First-principles data

crystal & system & theory & remark & zero-point correction to the forward barrier (with hydrogen) [eV] & zero-point correction to the forward barrier (with deuterium) [eV] & zero-point correction to the reverse barrier (with hydrogen) [eV] & zero-point correction to the reverse barrier (with deuterium) [eV] & zero-point correction to the reaction energy (with hydrogen) [eV] & zero-point correction to the reaction energy (with deuterium) [eV] \\
\hline
a regular Si-Si bond near the interface of SiO2 on Si(001) & 0.2 Å into the amorphous SiO2 from interface 2, total charge 0, reaction: Si-Si + HCl → Si-Cl + H-Si & r2SCAN & one path at one site in one model; an end point may not be fully relaxed; more than one step, with one saddle converged; the path dips below its end; only H's modes are counted; not checked against measurements & -0.097 & -0.069 & -0.110 & -0.078 & 0.013 & 0.009 \\
a regular In-O bond near the interface of amorphous SiO2 on amorphous InGaZnO4 (model 2) & 0.2 Å into the amorphous SiO2 from interface 2, total charge 0, reaction: In-O + H2O → In-OH + H-O & r2SCAN & one path at one site in one model; the bonds that change differ from those named; the reactants have a lower arrangement; only H's modes are counted, with one too many at the saddle; not checked against measurements & -0.019 & -0.014 & -0.026 & -0.018 & 0.006 & 0.005 \\